Calculated properties

InAuTe2, neutral V_{Au} defect in a sheet, 32-atom simulation cell by DFT (r2SCAN) -> total spin magnetic moment of the cell 1 Bohr magnetons, highest spin magnetic moment among all atomic sites 0.301 Bohr magnetons
FeAlO4 (I41md), neutral O vacancy (next to 2 Al and 1 Fe), 36-atom cell by r2SCAN-L (remark: not the ground state) -> total spin magnetic moment of the cell 18 Bohr magnetons, highest spin magnetic moment among all atomic sites 2.895 Bohr magnetons
PbFrF3 (R3c), Bi_{Pb} defect, 1-in-6 replacement by DFT-PBEsol -> total spin magnetic moment of the cell 1 Bohr magnetons, highest spin magnetic moment among all atomic sites 0.348 Bohr magnetons
trigonal GST-147, Mo_{Sb} defect (site 2 of 2), 1-in-12 replacement by rVV10 -> total spin magnetic moment of the cell 3 Bohr magnetons, highest spin magnetic moment among all atomic sites 2.170 Bohr magnetons